Computed values

## aqueous H$_2$O$_2$ oxidation of Si–H in SiH$_2$(SiH$_3$)-H with HCl present, a cluster model of Si, 3 additional explicit water molecules, 1 M preassociated etchant, single-step oxidation
ωB97M-V/SMD//B3LYP-D4 results
remark: this method missed its lab check
electronic energy of the reactant complex relative to the isolated reactants: -17.9 kJ mol⁻¹
product complex (PC) electronic energy relative to infinitely separated reactants: -458.3 kJ mol⁻¹

## wurtzite AlN, Y substitutional on Al adjacent to an Al vacancy defect (YAl–VAl), charge -1, spin 1, about Cs symmetry, nucleus: N with 2 Al at 1.78 to 1.79 Å and 1 Y at 2.10 Å, 3.16 Å from the atom with the most spin
r²SCAN on HSE06 geometries results
integrated spin magnetization in the atom's Voronoi volume: 0.275 electrons

## α-quartz SiO$_2$(0001) with 9.7 geminal silanols per nm² after 9.7 OH per nm² were exchanged for F, one impact of a neutral 50 eV Ar atom, 0° incidence (along the normal), aimed 0.1 Å from the top Si atom, passing an F 1.3 Å above the top at 0.91 Å and an Si at the top at 0.10 Å, slab temperature 0 K, at the time the force on the projectile peaks
r²SCAN molecular dynamics results
remark: one trajectory, not a mean
force acting on the projectile: 41.3 eV/Å
d(projectile–nearest Si): 1.55 Å
projectile position along the inward surface normal, with the highest host atom as zero: -1.31 Å
E$_{kin}$ of the projectile: 12.33 eV

## amorphous 2:1:3 indium-gallium-zinc oxide, In atom (bonded to 5 O; 3.00 Å from the defect) at interstitial H (charge -1; as a hydroxyl; nearest metals Zn at 2.6 Å, Zn at 2.6 Å, In at 2.6 Å, In at 2.8 Å and In at 2.8 Å)
LAK on r²SCAN geometries results
remark: such values missed their lab check, which had only other elements; a learned potential made the glass; it may ionize in a larger cell; metals trap two of the electrons, and in HSE06 such forms are almost never as stable as charge +1; includes a lasting rearrangement of the glass; the sign means little, as η is near 1
¹¹⁵In nuclear quadrupole coupling constant (C_Q): 295 MHz

## alpha-Al2O3 [R-3c], Sc on Al's site, net spin 1 μB at charge +1 and 0 μB at charge 0
HSE06 results
remark: such energies were too low in their lab check
E$_{em}$ for electron capture at q = +1 (vertical, if radiative): 6.24 eV
vertical photoionization energy for hole emission from charge state +1: 1.87 eV

## adsorbate-free Ta (110) facet, surface Ta atom (bonded to 10 Ta, and to Si of the adsorbate; level with the adsorbate-free surface's top heavy atom) beside the adsorbed product of the step SiH2Cl* → SiH2* + Cl* (earlier: SiH2Cl2 dissociates at its bond to Cl), areal coverage of 0.81 per square nanometer
r²SCAN on r²SCAN+rVV10 geometries results
remark: the product may have lower forms
net Bader charge of the tantalum atom in the ground state: 0.10 e
Bader atomic charge q(Ta) in the core-hole final state, hole charge counted: -0.68 e

## a parallel bilayer of GaSe-type AlSe on GaSe in AbbA AbbA stacking, sites lettered from the bottom, anions in capitals, strained to a common lattice
optB86b-vdW results
remark: not checked against measurements
potential step ΔV (upper minus lower vacuum): 18.0 mV

## hydroxylated bixbyite In2O3(111), with 3.4 bridging OH per nm², surface In atom (bonded to 5 O, and to O of the adsorbate; 1.4 Å below the adsorbate-free surface's top heavy atom) beside reacted acetylacetone (enol) (split into C5H7O2 (on In) and H (on O)), coverage 0.56 per nm²
r²SCAN ΔSCF on r²SCAN+rVV10 geometries results
remark: its calibration, in a metal, may not carry over; other products may be lower
binding energy E$_b$ of the indium 3d5/2 level with respect to the vacuum level of the surface without adsorbates (calibrated to one measured line): 448.36 eV

## In-Ga-O in the amorphous phase (In:Ga at. ratio 1:2), Ga atom (bonded to 4 O; 2.95 Å from the defect) at an O vacancy (charge 0; the missing O was bonded to 3 In and 1 Ga; nearest metals In at 1.7 Å, Ga at 2.1 Å, In at 2.3 Å, In at 2.4 Å and Ga at 3.0 Å)
r2SCAN results
remark: such values missed their lab check; a learned potential made the glass
quadrupole interaction constant C_Q of the ⁷¹Ga nucleus: 25.2 MHz
electric field gradient asymmetry parameter: 0.81

## initially bare Ir(111), after adsorbing 3.9 O per nm², reaction H2O(g) → O(surface) + H2(g), 0.76 nm² cell
r²SCAN+rVV10 results
remark: this method missed its lab check
mean energy of reaction for building up this coverage from zero: 0.56 eV

## interstitial-type H defect near the boundary of non-crystalline Al$_2$O$_3$ on non-crystalline SiO$_2$, d = 4.7 Å from interface 1 into a-SiO$_2$, bonding: 1 O (q = +1), 1 Si (q = -1), E$_F$ = VBM of a-Al$_2$O$_3$, reference: molecular H$_2$
HISS results
remark: one site in one model; the H stays a proton, with its electrons on the stack's own atoms; not converged with the cell's size; not checked against measurements
formation energy (q = 0): 1.75 eV

## O vacancy with added 2 H near the interface of SiO2 on Si(001) (model 2), 0.8 Å from interface 1 on the Si side
HSE06 results
remark: one site in one model
total spin magnetisation in charge state +2: 0.00 Bohr magnetons

## ZnMgSe$_2$ [P-4m2, no. 115], Sc substitutional on Zn (ScZn), ordered phase of the alloy
r²SCAN+rVV10 with HSE06 band edges + a polaron self-interaction correction results
remark: this method missed its lab check on levels
no-phonon line energy for hole trapping by the defect in charge state 0: 2.40 eV
relaxation energy E$_{rel}$ (hole capture, initial charge 0): 0.35 eV
⟨ħω⟩ (h⁺ capture, initial q = 0): 28 meV
Huang–Rhys factor S (lower bound, hole capture, q = 0): 12.5
classical hole capture barrier from the configuration coordinate diagram (initial charge 0): 2.95 eV
PL FWHM (300 K, hole capture, initial charge 0): 0.33 eV

## NO adsorbate on a Si/Ti-terminated (131) slab of C54-type TiSi$_2$ (bulk axes a < b < c)
rev-vdW-DF2 results
d(N_ads–Si_surf), shortest: 1.79 Å
d(N_ads–Ti_surf), shortest: 1.99 Å
d(O_ads–Ti_surf), shortest: 1.89 Å
N–O bond distance in the adsorbate: 1.40 Å

## antipolar Pbca Hf$_{0.5}$Zr$_{0.5}$O$_2$ (211) slab in vacuum (5 cation layers), Miller indices referred to a 10.0 × 5.2 × 5.1 Å cell, alternating Hf and Zr planes, under -3% biaxial strain, clean surfaces
r²SCAN+rVV10 results
remark: not checked against measurements
mean cation–O bond length for 2-coordinate O on the higher-vacuum-level side: 1.98 Å
average Bader charge of 2-fold cation-coordinated oxygen at the higher-vacuum-level surface: -1.26 e
mean cation–O bond length for 3-coordinate O on the higher-vacuum-level side: 2.13 Å
average Bader charge of 3-fold cation-coordinated oxygen at the higher-vacuum-level surface: -1.33 e
mean cation–O bond length for 4-coordinate O on the higher-vacuum-level side: 2.16 Å
average Bader charge of 4-fold cation-coordinated oxygen at the higher-vacuum-level surface: -1.34 e

## one In atom adsorbed on Si(111) with each topmost Si atom capped by a single Cl
transition-state theory on HSE06//r²SCAN+rVV10 with r²SCAN+rVV10's prefactor results
remark: the same calculation in r2SCAN+rVV10 missed its lab check on barriers; the program warned about an electronic state; may depend on the cell and k-mesh; only a scale, as the barrier is under 3 kT
site-to-site jump frequency per path along the easiest direction at 250 °C: 1e+11 s⁻¹
site-to-site jump frequency per path along the easiest direction at 400 °C: 1.8e+11 s⁻¹

## In-Ga-O in the amorphous phase (In:Ga at. ratio 1:5), O atom (bonded to 1 In and 2 Ga; to 3 Ga without the defect; 2.58 Å from the defect) at an O vacancy (charge +2; the missing O was bonded to 1 In and 2 Ga; nearest metals Ga at 2.1 Å, Ga at 2.4 Å, In at 2.5 Å, Ga at 3.6 Å and Ga at 3.6 Å)
r2SCAN results
remark: such values missed their lab check; a learned potential made the glass; includes a lasting rearrangement of the glass
NQCC C_Q for ¹⁷O: -5.86 MHz
electric field gradient asymmetry parameter: 0.53

## Cu [Fm-3m], cleavage through a sheet of Si on Cu sites in the (100) plane, 3.92 Si per nm² or 1 per 4 primitive cells of the plane, neutral cell, cut between atomic planes 1.79 Å apart
r2SCAN results
rigid decohesion energy at an opening of 2.2 Å: 3.037 J m⁻²
unrelaxed W$_{sep}$ at large separation: 3.350 J m⁻²

## cubic BAs, As on the B site adjacent to a Si substitutional on B (AsB–SiB), most stable configuration of each charge state
DD-r²SCAN results
remark: not checked against measurements
E(-1/0) - E$_{VBM}$: 1.59 eV
linear pressure coefficient of ε(0/-1) − E$_{VBM}$: 0 meV/GPa
shift per unit pressure of the (0/-1) trap depth measured from the conduction band edge, E$_C$ − E$_T$: -6 meV/GPa

## fcc Ag, Ag-vacancy-assisted migration of Ag-site Al, path: the lowest for long-range travel
PBEsol results
remark: a rival form or path lies close; this method missed its lab check
lowest principal component of the activation elastic dipole tensor, transition state minus the orientation average of the ground state (positive if the crystal expands): -0.3 eV
second-largest eigenvalue of the migration dipole tensor P$_{sad}$ − ⟨P$_{gs}$⟩, ground state averaged over its orientations, positive sign for dilation: 0.4 eV
largest eigenvalue of ΔP$_{ij}$ = P$_{ij}$(saddle) − ⟨P$_{ij}$(ground state)⟩ averaged over orientations (positive for lattice expansion): 5.1 eV

## Zn-doped layered hexagonal BeO (33.3% of cation sites, layers held flat), cell and ions relaxed to zero stress, single Be$_{32}$Zn$_{16}$O$_{48}$ SQS cell
HSE06 on r²SCAN+rVV10 geometries results
remark: not checked against measurements
highest occupied level relative to that of the wurtzite phase, aligned at the anions: 0.27 eV
conduction band edge position relative to the wurtzite conduction band edge, aligned at the anions: -0.26 eV

## near-interface O vacancy in HfO$_2$/Si(001), 1.1 Å into the amorphous HfO2 from interface 1, the upper (001) face of Si against HfO2, total charge 0, reaction: the O vacancy + H2 → 2 H on its cations
HSE06 + transition-state theory with a kT/h prefactor results
remark: one path at one site in one model; the bonds that change differ from those named; an end point may not be fully relaxed; more than one step, with one saddle converged; the reactants have a lower arrangement; not checked against measurements
log10(k$_{forward}$ [s⁻¹]), ZPE included, at 125 °C: 5.9
log10(k$_{forward}$ [s⁻¹]), ZPE included, at 400 °C: 9.0

## zinc-blende AlAs [F-43m], Ge on Al's site next to a vacancy of Al, in the lowest form on its migration path
HSE06 results
remark: not checked against measurements
minimum principal component of the elastic dipole tensor, charge state -2, Fermi level at the valence band maximum (positive for expansion): -6.1 eV
median eigenvalue of P$_{ij}$ for q = -2 and E$_F$ = E$_v$ (positive = lattice expansion): -5.8 eV
maximum eigenvalue of the elastic dipole tensor P$_{ij}$ for q = -2 and E$_F$ = E$_{VBM}$ (positive = expansive): -5.5 eV

## Al [Fm-3m, no. 225], interstitial N paired with Co substituting for Al, supercell of 108 sites, pair distance 4.30 Å, 1 shared host neighbour, N with 4 neighbouring Al
r2SCAN results
change in relaxation volume upon pair formation: 1.3 Å³
maximum displacement d$_{max}$ of the host atoms: 0.20 Å
partial charge on cobalt from Bader analysis: -1.23 e
shortest cobalt-aluminum distance: 2.64 Å
offset Δr(Co) from the lattice site: 0.02 Å
partial charge on nitrogen from Bader analysis: -2.46 e

## α-SnO [P4/nmm], N on O's site next to interstitial H, charge 0, atom: N with 1 H at 1.03 Å, 3 Sn at 2.18 to 2.19 Å and 2 O at 2.70 Å, part of the defect
PBEsol ΔSCF on r²SCAN geometries results
remark: such values missed their lab check
N 1s core-level shift with respect to N_O in the -1 charge state: 1.00 eV

## β-Si3N4 [P63/m], Ti on Si's site next to interstitial H, in its lowest form at each charge
r2SCAN results
remark: the supercell may bias an open shell's anisotropy; not checked against measurements
lowest principal elastic dipole moment at charge 0 (positive sign: defect expands the lattice): 8.3 eV
intermediate eigenvalue of the elastic dipole tensor in charge state 0 (positive for lattice expansion): 20.0 eV
largest eigenvalue of the defect force-dipole tensor at charge 0 (positive when the defect expands the lattice): 21.3 eV

## Ga dangling bond (two As and one O neighbours) near the interface of Al$_2$O$_3$ on Ga-terminated GaAs(001), 0.5 Å into the GaAs from interface 2, the lower cation-terminated (001) face of GaAs against Al2O3, total charge 0, reaction: Ga• + HCl → Ga-Cl + H
LC-ωPBE results
remark: one path at one site in one model; an end point may not be fully relaxed; may include a change elsewhere in the stack; not checked against measurements
E(separated products) − E(separated reactants): 0.60 eV

## polar Pca2₁ phase of Hf$_{0.5}$Zr$_{0.5}$O$_2$ with 6.25 cat.% Al and 6.25 cat.% Ta, epitaxially strained to the (001) plane of the polar phase at -2% biaxial strain, in its own lowest-energy orientation, single Hf$_{14}$Zr$_{14}$Al$_2$Ta$_2$O$_{64}$ SQS
r²SCAN+rVV10 results
remark: not checked against measurements
total energy relative to the ferroelectric orthorhombic (Pca2_1) film: -13.8 meV per formula unit

## gaseous Ni(acac), name: (acetylacetonato)nickel
binary-encounter-Bethe (BEB) theory on G0W0 levels//ωB97X-D3(BJ) results
remark: not checked against measurements
total electron impact ionisation cross-section at 8 eV: 0.0488 Å²
total electron impact ionisation cross-section at 10 eV: 0.595 Å²
total electron impact ionisation cross-section at 12 eV: 1.39 Å²
total electron impact ionisation cross-section at 15 eV: 3.09 Å²
total electron impact ionisation cross-section at 20 eV: 7.06 Å²
total electron impact ionisation cross-section at 30 eV: 13.0 Å²

## I-loss step SiHI$_2$* → SiHI* + I* on the ScSi(010) slab (Sc/Si-terminated, bulk cell edges c < a < b)
harmonic transition-state theory on rev-vdW-DF2 results
remark: this method missed its lab check on barriers; the saddle has no imaginary mode on a rigid slab; a reactant or product has no intact minimum; further bonds break past the saddle
log10(k$_1$/s⁻¹), forward step, T = 200 °C: 12.2
log10(k$_1$/s⁻¹), forward step, T = 300 °C: 12.2
log10(k$_1$/s⁻¹), forward step, T = 400 °C: 12.3

## H-terminated 4H-SiC(0001) with one H bonded to every topmost Si, recoil ejection of SiH from the surface, SiH recoiling as a unit along the outward normal, bound to the surface by 3 Si–C bonds, its Si initially 1.49 Å below the uppermost atom, 0.98 nm² supercell at 0 K
r²SCAN molecular dynamics results
remark: not checked against measurements
outward translational energy of desorbed SiH (estimated, 13.21 eV recoil): 0.53 eV
outward translational energy of desorbed SiH (estimated, 14.67 eV recoil): 2.29 eV

## reaction RuO(cymene)* → Ru(cymene)* + O* on Ru(10-15) precovered with 8.9 O per nm², 1.69 nm² cell, cymene: p-cymene
harmonic transition-state theory on r²SCAN+rVV10//rev-vdW-DF2 results
remark: the same calculation in rev-vdW-DF2 missed its lab check on clean surfaces' barriers; the layer rearranges into a higher form than its reference, and a lower one may exist; the layer has a lower arrangement that the search missed; the search may have missed a lower arrangement of the layer
log10(k$_1$/s⁻¹), forward step, T = 200 °C: 7.7
log10(k$_1$/s⁻¹), forward step, T = 300 °C: 8.6
log10(k$_1$/s⁻¹), forward step, T = 400 °C: 9.2